Simulation summary

Within phonons alone in PBEsol, at 300 K, CuPdTe2 (P-3m1) is found to have a mean free path of electrons at 300 K of 7.7 nm.
Within Slack's formula on r2SCAN+U's elastic constants, monoclinic CuK5O4 (Cc, #9) is found to have a lattice thermal conductivity at 300 K by Slack's formula of 0.4 W/(m K).
Sc4Ga4Ti7GeNb4Sb4O48 (Cm) was studied in HSE06, where its calculated least direct gap equals 3.47 eV.
The (102) facet of tetragonal HgIn2SnP4 (mercury indium tin phosphide) (I-42m, #121) was studied in r2SCAN, where its surface energy equals 0.68 J/m2.